Computed values

Q: What does HSE06 give for Pb4CdTe2Se3 (#8) (remark: doubtful: the cell and its end members may not have kept one structure)?
A: The energy of mixing from Pb4CdTe5 and Pb4CdSe5 in the I4/m structure is 12.99 meV/atom.

Task: estimate the B1WC result for Pb4CdTe3Se2 (#12) (remark: doubtful: it includes the strain energy of another functional's geometry).
Answer: energy of mixing from Pb4CdTe5 and Pb4CdSe5 in the I4/m structure 19.76 meV/atom